Calculated properties

CoSi2(111) (Si/Co/Si trilayer termination) + 12.8 O/nm² (adsorbed on the bare surface), surface area of 1.10 nm² per cell / r²SCAN+rVV10 (remark: a rebuilt layer, which a real surface needn't reach; from a provisional projection) / average ICOHP of the O-Si bonds for added O coordinated to 2 Si: -8.52 eV / avg. O-Si bond order from ICOBI, added O on 2 Si: 0.76